First-principles data

Formula	Symmetry	Theory	Result	expt.
Cl$_6$InLiPb	P$\bar{3}$1c, trigonal	HSE06 hybrid DFT	calculated least direct gap 4.25 eV; calculated band gap with spin-orbit coupling 3.78 eV; calculated least direct gap with spin-orbit coupling 3.80 eV	-
MnO$_8$P$_2$W	P2$_1$/m, monoclinic	HSE06 hybrid DFT	calculated least direct gap 1.89 eV	-
AcAgSeS	R-3m	HSE06 hybrid DFT	calculated least direct gap 2.38 eV; calculated band gap with spin-orbit coupling 2.27 eV; calculated least direct gap with spin-orbit coupling 2.27 eV	-
SrZnCmRuO$_6$	Pc, monoclinic	HSE06 hybrid DFT	calculated least direct gap 2.62 eV	-
Te$_2$W	P$\bar{6}$m2, hexagonal	HSE06 hybrid DFT	calculated least direct gap 1.39 eV; calculated band gap with spin-orbit coupling 0.97 eV; calculated least direct gap with spin-orbit coupling 0.97 eV	Te2W (1T'): band gap 0.06 eV (monolayer, film, epitaxial, approximate, spin-orbit gap, STS and ARPES)
LiSrGdSe3	C2/m	r2SCAN+rVV10	calculated least direct gap 1.89 eV	-
hexagonal WSi2	P6222	HSE06 hybrid DFT	calculated least direct gap 1.14 eV; calculated band gap with spin-orbit coupling 0.40 eV; calculated least direct gap with spin-orbit coupling 1.11 eV	WSi2 (hexagonal, P6222): band gap 0.4 eV (film, thermal gap from intrinsic region above 800 K, metastable phase, sheet resistivity vs temperature)
GeNi$_3$S$_2$Se$_2$	C2, monoclinic	HSE06 hybrid DFT	calculated least direct gap 0.90 eV	-